formula, case, method, remark, atoms-in-molecules charge on the reacting silicon atom in the transition structure [e], atoms-in-molecules charge on the reacting oxygen atom in the transition structure [e], atoms-in-molecules charge on the reacting fluorine atom in the transition structure [e], atoms-in-molecules charge on the reacting hydrogen atom in the transition structure [e]
(101) α-cristobalite SiO₂ bearing 4.9 OCH₃ groups per nm², "etch step (*O)3Si(OCH3) + HF(g) → (*O)3SiF + CH3OH(g) (HF replacing OCH3), supercell cross-section 1.63 nm²", r²SCAN+rVV10, charges from the smooth valence density, 3.25, -1.35, -0.81, 0.69